DFT results

* Ta2NbC3 (space group I4/mmm): DFT-PBE atomic volume 11 A^3/atom
* tetragonal HfZrCSi (space group P4/mmm): DFT-r2SCAN atomic volume 16 A^3/atom